Computed values

Calculations on AlPb (P4/mmm) with rSCAN yield a calculated bandgap energy of 0.00 eV.
Calculations on TaRu2Al (P4/mmm) with AM05 yield a density of electronic states g(E) within roughly 0.2 eV on either side of the Fermi level of 0.214 states/eV per atom and a mean magnitude of the group velocity on the Fermi surface of 4.918 10⁵ m/s.